DFT results

MACE-MPA-0 (machine-learned potential) predicts that Co$_{4}$SiGe (Imma, #74) (in the Pd$_{4}$SiGe lattice) has a frequency of the lowest Γ-point optical mode (negative values denote imaginary frequencies) of -51.38 cm⁻¹.
r2SCAN+rVV10 gives the Ni-Au-Bi compound NiAuBi$_{2}$ (P$\bar{3}$m1, #164) a N(E) within ~0.2 eV of E$_{F}$ of 0.456 states/eV per atom.
r2SCAN+rVV10 predicts that orthorhombic NiSi (Pnma, #62) (uniaxial [100] strain of -2%) has a N(E) within ~0.2 eV of E$_{F}$ of 0.229 states/eV per atom, a strain energy per atom of 2.933 meV per atom and an axial stress under uniaxial loading (tensile positive) of -3.705 GPa.
SCAN+rVV10 predicts that SnGeSeTe (Pmc2$_{1}$, #26) has a directional harmonic mean hole mass ⟨1/m$_{h}$*⟩⁻¹ of 0.404 m_0.
HSEsol gives the Co-Pt compound CoPt$_{8}$ (I4/mmm, #139) (15 GPa) a N(E) within ~0.2 eV of E$_{F}$ of 0.598 states/eV per atom, a near-E$_{F}$ spin polarization of 3.70 % and a largest on-site spin moment of 2.447 Bohr magnetons.
DFT (r2SCAN) predicts that Ru$_{2}$LaSiAs (I4mm, #107) has a ρ$_{ph}$(300 K) in the ab plane of 39.93 micro-ohm cm, a phonon-limited resistivity along the c axis at 300 K of 14.25 micro-ohm cm, a λ$_{ep}$ of 0.338 and a mean free path of electrons at 300 K of 7.307 nm.
DFT (PBEsol) predicts that the silver cadmium selenide Ag$_{2}$CdSe$_{4}$ (I4$_{1}$/a, #88) (6 GPa) has a cell volume per atom of 20.1 Å³ per atom.
DFT (PBEsol) predicts that the Sc-Pt-In compound ScPt$_{2}$In (Cmcm, #63) (remark: without LO-TO splitting) has an ω$_{max}$(Γ) of 276 cm⁻¹.
hybrid DFT (HSE06) gives Ni8SnGe (C2/m) a calculated energy band gap of 0.00 eV.
RS-DDH predicts that Ga$_{4}$Te$_{3}$Se (Pm, #6) (strained +3% in shear between [100] and [010]) has a calculated energy band gap of 1.06 eV.
GAM gives the barium yttrium oxide Ba$_{3}$Y$_{4}$O$_{9}$ (R3, #146) a cell volume per atom of 17.6 Å³ per atom.
DFT (PBEsol) gives SrCaHgF6 (Imm2) a S-wave velocity of the polycrystalline material of 2.223 km s⁻¹ and an elastic-constant Debye temperature T$_{D}$ of 305.5 K.